## Sr3In2Ge4 [C2/m, no. 12]
r2SCAN meta-GGA results
44 component of the elastic stiffness tensor in Voigt notation: 21.8 GPa
55 component of the elastic stiffness tensor in Voigt notation: 28.7 GPa
66 component of the elastic stiffness tensor in Voigt notation: 39.5 GPa
15 component of the elastic stiffness tensor in Voigt notation: -0.8 GPa
25 component of the elastic stiffness tensor in Voigt notation: -5.9 GPa
35 component of the elastic stiffness tensor in Voigt notation: -1.8 GPa